First-principles data

| Compound | Space group | Case | Theory | Result | experiment |
|---|---|---|---|---|---|
| SrNiO3 (strontium nickelate) | I4/mcm, #140 | non-spin-polarized | DFT (r2SCAN) | density 5.94 g/cm³; cohesive energy 4.73 eV/atom; states at Fermi level 0.674 per eV per atom | - |
| PbTa2O6 (lead metatantalate) | C2/c, #15 | - | DFT-PBE | volume 13.6 Å³/atom | - |
| PbS | Cmcm | - | r2SCAN+rVV10 | density 7.70 g/cm³; cohesive energy 3.74 eV/atom | PbS (Fm-3m): cohesive energy = 570 kJ/mol (heats of formation); PbS (cubic, Fm-3m): density = 7.5 g/cm³ |
| β-RbCuC2 | - | - | r2SCAN+rVV10 | magnetic moment 0.00 μB/atom | - |